[rev-vdW-DF2//r²SCAN+rVV10] AlCl3 adsorbed on the bare a-Al2O3 surface (a = amorphous), non-dissociative adsorption, θ = 0.90 nm⁻² (remark: not checked against measurements; partly dissociated, with a bond stretched by over 18%; one small patch, and a learned potential made the glass; a bond of the surface opens): adsorption energy per half Al2Cl6 molecule consumed, free Al2Cl6 as reference = -2.67 eV
[r²SCAN+rVV10] hydroxylated m-ZrO2(-111) with 4.5 bridging OH/nm², reaction RuCpEt(CO)2 → Ru(C5H5)Et(CO)* + CO (RuCpEt(CO)2 = dicarbonyl(cyclopentadienyl)(ethyl)ruthenium), in-plane cell area 1.33 nm²: Ru-O distance of the bond formed in the reaction, in the product geometry = 2.15 angstrom
[transition-state theory on optB88-vdW//r²SCAN+rVV10] clean Ru(0001) surface, reaction benzaldehyde → C7H5O* + H* (by C-H scission), 1.01 nm² supercell, gas pressure 10 Pa (remark: r2SCAN+rVV10 missed its lab check on sticking probabilities; assumes that the H is carried off): base-10 logarithm of the per-site net rate in s⁻¹ at 150 °C, assuming no competing reactions = 4.4, base-10 logarithm of the per-site net rate in s⁻¹ at 250 °C, assuming no competing reactions = 4.3, base-10 logarithm of the per-site net rate in s⁻¹ at 350 °C, assuming no competing reactions = 4.3, base-10 logarithm of the per-site net rate in s⁻¹ at 450 °C, assuming no competing reactions = 4.3
[rev-vdW-DF2] the reaction AlCl* → Al* + Cl* on Al/Ni-terminated NiAl(110) (remark: the saddle has no imaginary mode on a rigid slab): d_TS(Al-Cl), breaking bond = 3.38 angstrom, net Bader charge of the adsorbate at the transition state = 0.01 e, ZPE(TS) − ZPE(reactant state) = -0.02 eV
[r²SCAN+rVV10] AsH3/TiN(100) adsorption system with a bare substrate, non-dissociative adsorption, θ = 0.86 nm⁻² (remark: the program warned about an electronic state): shortest bond from adsorbate As to surface Ti = 2.76 angstrom, largest change in As-H bond length on adsorption = -0.003 angstrom
[r²SCAN with semicore states] amorphous gallium-zinc oxide (2:1 Ga:Zn), Ga atom (bonded to 4 O at 1.81 to 1.88 Å), pristine structure from quench run 1 (remark: such values missed their lab check; a learned potential made the glass): ⁷¹Ga QCC (C_Q) = 12.0 MHz
[r²SCAN] low-density a-InGaZnO4 model with ρ = 4.75 g·cm⁻³, O atom (bonded to 1 In, 1 Ga and 1 Zn at 1.81 to 2.13 Å), pristine structure from quench run 1 (remark: such values missed their lab check; a learned potential made the glass): ¹⁷O NMR quadrupolar coupling parameter C_Q = 5.54 MHz, electric field gradient asymmetry parameter = 0.06
[RPBE//rev-vdW-DF2] the reaction CNH* → CN* + H* on Mo(321): barrier height from the adsorbed reactant to the transition state = 1.11 eV
[ωB97M-V//r²SCAN+rVV10] hexacoordinate site on the (100) face of ScF3, reaction Sc* + 3 F* + HCl(g) → Sc vacancy + ScF2Cl(g) + HF(g) at a top Sc atom (originally bonded to 6 F), 1.62 nm² slab cell (remark: r2SCAN+rVV10 missed its lab check on which materials etch; includes a rearrangement of the surface; the vacancy's form may be peculiar to r2SCAN+rVV10): net reaction energy per atom removed = 4.69 eV
[ωB97M(2)//PBE0-D3(BJ)] gas-phase reaction WOBr4 + H2 → W(O)HBr3 + HBr (remark: not checked against measurements): reaction enthalpy ΔH_r at T = 298 K = 64.3 kJ/mol
[RPBE at r²SCAN's lattice] hexagonal gallium nitride, H in an interstitial position next to a native N interstitial, charge +1, C1 symmetry, local vibrational mode: the 3rd highest of 7, mainly a stretch of N-N: wave number within the harmonic approximation = 1257 cm-1
[binary-encounter-Bethe (BEB) theory on Hartree-Fock orbitals with an ωB97M-V threshold] gaseous SeCl(SMe), name: chloro(methanethiolato)selenium (remark: not checked against measurements): maximum total EI cross section = 13.5 Å², E(σ_max) for electron-impact ionization = 66 eV